Simulation summary

r²SCAN gives Co3Si (P63/mmc) a mean atomic volume of 10.6 Å^3/atom.

r²SCAN gives infinite-layer SrCuO$_2$ a ΔH$_f$ of -1.93 eV per atom.

r²SCAN predicts that Mn$_2$Fe$_9$Co$_9$ (P4/mmm) has a ΔH$_f$ of -0.21 eV per atom.

HSE06 gives minrecordite (CaZn(CO$_3$)$_2$) a calculated E$_g$ (direct) of 7.12 eV.